Calculated properties

When BiSeI [Pnma, No. 62] is calculated with r2SCAN+rVV10, the elastic constant (C44) is 17.1 GPa, the elastic constant (C55) is 7.3 GPa and the elastic constant (C66) is 5.6 GPa.

We ran r2SCAN+U on V₂OF₅ [P1, No. 1] and found that its elastic constant (C44) is 27.2 GPa, its elastic constant (C55) is 87.6 GPa, its elastic constant (C66) is 26.1 GPa, its elastic constant (C14) is 3.3 GPa, its elastic constant (C15) is 0.5 GPa and its elastic constant (C16) is -15.6 GPa.

We ran r²SCAN on Ca2MnN3 [P-1] and found that its elastic constant (C44) is 76.3 GPa, its elastic constant (C55) is 41.9 GPa, its elastic constant (C66) is 45.9 GPa, its elastic constant (C14) is 4.9 GPa, its elastic constant (C15) is 1.8 GPa and its elastic constant (C16) is -5.4 GPa.

We ran r2SCAN+rVV10 on BaGdCl5 [C2/c] and found that its elastic constant (C46) is 4.9 GPa.

We ran r2SCAN+rVV10 on yttrium silver aluminum sulfide (Y₃Ag₄AlS₈) [C2/m, No. 12] and found that its elastic constant (C44) is 16.5 GPa, its elastic constant (C55) is 8.7 GPa, its elastic constant (C66) is 38.3 GPa, its elastic constant (C15) is 13.4 GPa, its elastic constant (C25) is 5.7 GPa and its elastic constant (C35) is 17.9 GPa.

When the Mg-Al compound Mg₃Al₈ [C2/m, No. 12] is calculated with r²SCAN, the elastic constant (C11) is 116 GPa, the elastic constant (C12) is 54.4 GPa, the elastic constant (C13) is 42.1 GPa, the elastic constant (C22) is 110 GPa, the elastic constant (C23) is 57.1 GPa and the elastic constant (C33) is 117 GPa.

When O3-NaRhO₂ is calculated with r²SCAN, the elastic constant (C11) is 298 GPa, the elastic constant (C12) is 94.8 GPa, the elastic constant (C13) is 77.5 GPa, the elastic constant (C33) is 170 GPa, the elastic constant (C44) is 65.0 GPa and the elastic constant (C14) is 22.3 GPa.

We ran r²SCAN on scandium gallium nitride (ScGa₃N₄) [Cm, No. 8] and found that its elastic constant (C11) is 289 GPa, its elastic constant (C12) is 110 GPa, its elastic constant (C13) is 127 GPa, its elastic constant (C22) is 313 GPa, its elastic constant (C23) is 117 GPa and its elastic constant (C33) is 291 GPa.

When Zr4Rh5Ir [C2/m] is calculated with r²SCAN, the elastic constant (C46) is -4.9 GPa.

We ran r²SCAN on MnIn2Zr2S6 [C2/m] and found that its elastic constant (C46) is 1.7 GPa.

When Ta2NbC2 [C2/c] is calculated with r²SCAN, the elastic constant (C44) is 141 GPa, the elastic constant (C55) is 187 GPa, the elastic constant (C66) is 120 GPa, the elastic constant (C15) is -25.6 GPa, the elastic constant (C25) is -10.1 GPa and the elastic constant (C35) is 18.0 GPa.

We ran r²SCAN on MnP-type RhGe and found that its elastic constant (C11) is 336 GPa, its elastic constant (C12) is 138 GPa, its elastic constant (C13) is 134 GPa, its elastic constant (C22) is 159 GPa, its elastic constant (C23) is 158 GPa and its elastic constant (C33) is 271 GPa.